First-principles data

Cs4NiO4 (space group C2/m, #12) was studied in LDA, where its net spin moment equals 0.2 μB/atom.
Within LDA, ordered CdS0.25Se0.75 (space group Pm, #6) is found to have a theoretical widest DOS gap near the Fermi level E_F of 0.387 eV and a theoretical occupied-unoccupied gap of 0.387 eV.
The (100) surface of Ga2AlN2P (space group Imm2) (10.2 Å film) was studied in PET-MAD-S 1.6 (machine-learned potential), where its surface energy per unit area equals 1.0 J m⁻².
Within SevenNet-0 (machine-learned potential), Re substituting for Al in B2 RuAl (space group Pm-3m) (1 in 16) is found to have a substitutional energy of 1.1 eV.
A tellurium substitutional on phosphorus (site 2 of 5) in SbP5 (space group Cm, #8) (on 1 of 30 sublattice sites) was studied in SCAN+rVV10 (remark: doubtful: it includes the strain energy of another functional's geometry), where its substitutional energy equals 0.9 eV.
Within PBEsol, a neutral aluminum-on-cobalt antisite (next to 12 Co) in Co7Al (space group Fm-3m, #225) (cell size N_atoms = 32) is found to have a D(E) averaged from about 0.4 eV below to about 0.4 eV above E_F of 1.374 states/eV per atom, a degree of spin polarisation around E_F of -48.62 % and a maximum spin magnetic moment on a single atom of 1.480 μ_B.
A (110) film of BaSrIn (about 14 Å thick, with Na for the outermost Ba) was studied in WC, where its vacuum work function equals 2.1 eV.
Within optB88-vdW, a neutral vacancy on the selenium sublattice in NbBSe (space group R-3m, #166) (cell size N_atoms = 24) is found to have a D(E) averaged from about 0.4 eV below to about 0.4 eV above E_F of 0.266 states/eV per atom.
a (110)-oriented ZnCN2 surface (space group I-42d, #122) (9.3 Å slab) was studied in EV93, where its conduction band minimum below the vacuum level equals 2.2 eV.
Within PBEsol, B4P3As (space group P3m1, #156) is found to have an enthalpy of formation of -0.3 eV per atom.
A silicon substitutional on arsenic in K2Ca2PAs (space group P4mm, #99) (on 1 of 4 sublattice sites) was studied in PBEsol, where its substitutional energy equals 2.8 eV.
Within LDA, a (11-20)-oriented ordered Al0.5Ga0.5N surface (space group P3m1, #156) (6.3 Å slab) is found to have a VBM depth below vacuum of 6.1 eV.